Calculated properties

Q: What does the study of adsorption in HSE06 (starting from r2SCAN's structures) give for the (201) face of Zr3S4 in Cmmm?
A: The HSE06 ΔE_ads(H) is -0.08 eV, the ΔE_ads(OH) at the HSE06 level is -1.312 eV and the ΔE_ads(H) − ΔE_ads(OH) (HSE06) is 1.23 eV.

Task: estimate the the study of adsorption in HSE06 (starting from r2SCAN's structures) result for the (10-14) surface of Hf16C5N3 in R-3m (remark: on one of two sides that nearly tie).
Answer: HSE06 ΔE_ads(H) -0.83 eV, HSE06 ΔE_ads(N) -3.85 eV and HSE06 adsorption energy of H relative to that of N 3.02 eV